Calculations on Ruddlesden-Popper Sr3Fe2O6 (101) (7.5 Å slab) with AM05 (remark: not the ground state; doubtful: it includes the strain energy of another functional's geometry) yield an E_surf of 0.87 J/m^2.
With PET-OMAD-S (machine-learned potential), we obtain for the (001) surface of Ta (tantalum metal) in Im-3m, No. 229 (4.9 Å slab) an E_surf of 2.66 J/m^2. Experiment gives Ta (bcc, Im-3m) a mean surface energy of 2.8 J/m².